| formula | space group | case | theory | remark | result |
|---|---|---|---|---|---|
| Al6ZrY | P-6m2 | - | hybrid DFT (HSE06) | - | DOS within ~0.2 eV of EF 0.158 states/eV per atom |
| AlCu3S4 | I-42m | - | DFT (r2SCAN) | - | lowest Γ-point phonon frequency excluding acoustic modes (imaginary reported as negative) 96.28 cm⁻¹ |
| AuSn2I7 | P-1 | - | DFT (PBEsol) | doubtful | mean electronic dielectric constant ε∞ 10.23; direction-averaged n(0) 3.199 |
| AuPtRhHf | Pmmm | - | PBEsol+DMFT | - | largest screened d-shell local moment in the paramagnetic phase 0.000 μ_B; largest instantaneous d-shell magnetic moment 1.183 μ_B; quasiparticle mass renormalisation 1.015 |
| LaYGe2 | Amm2 | - | DFT (PBEsol) | - | formation energy from the elements -0.89 eV/atom |
| Ba2ZnO2Cl2 | C2/m | - | hybrid DFT (HSE06) | - | computed smallest valence-to-conduction band gap at the same k-point 5.735 eV |
| niobium subcarbide (Nb2C) | P-3m1 | - | SevenNet-0 (machine-learned potential) | - | volume per atom 14.3 Å^3/atom |
| Zn3BeS4 | Amm2 | - | SevenNet-0 (machine-learned potential) | - | volume per atom 18.8 Å^3/atom |
| Zr2S3Te | P3m1 | +1% biaxial strain in the (0001) plane | LDA (VWN) | - | DOS within ~0.2 eV of EF 0.255 states/eV per atom |
| ZrScN | P3m1 | - | DFT (PBEsol) | - | second-order elastic constant C13 62.16 GPa; second-order elastic constant C33 222.2 GPa; second-order elastic constant C44 10.04 GPa; free-carrier plasma energy averaged over all directions 2.829 eV; in-plane Drude plasma frequency 3.105 eV; free-carrier plasma energy in the c direction 2.173 eV |
| Al3Cu4Hf | P4/mmm | on the lattice of HfIr4Al3 | DFT (r2SCAN) | - | DOS within ~0.2 eV of EF 0.289 states/eV per atom |
| kesterite SnZnAg2Te4 | - | +2.25% biaxial strain in the (001) plane, other dimensions held | SOGGA | - | strain energy 9.298 meV per atom; mean biaxial stress (tension positive) 2.089 GPa |